DFT results

Crystal; Symmetry; Case; Method; Electron work function [eV]
LaYPS (11-20) surface; R3m, rhombohedral; 4.0 Å thick; r2SCAN+D3(BJ)+SOC; 2.41